Computed values

Pb2Sn4CdHgTe8 [Fmmm, orthorhombic] by r²SCAN -> enthalpy of mixing ΔH_mix from the Pmmm end members PbSn2HgTe4 and PbSn2CdTe4 -0.920 meV/atom